PbCdSeTe [P-4m2] by DFT (PBEsol) => E_form -0.28 eV per atom
PbHg₂STe₂ [Imm2] by PET-OMat-S (machine-learned potential) => E_form -0.18 eV per atom
InAlSe₂ (indium aluminum selenide) [I4̄2d] by r2SCAN meta-GGA => E_form -0.73 eV per atom
Hf₂FeIr₂NiAl₂ [P4̄m2] by PET-OMat-S (machine-learned potential) => E_form -0.78 eV per atom